ordered In0.5Ga0.5P [No. 160], cadmium substitutional on indium (site 2 of 2), -1% equibiaxial strain in (0001) ∥ cubic {111}, replacing 1 in every 8 by PBE → lattice constant a 4.012 Å, lattice constant c 40.18 Å, mean distance from the doped site to its 4 nearest neighbours 2.534 Å, change in volume per atom 0.341 %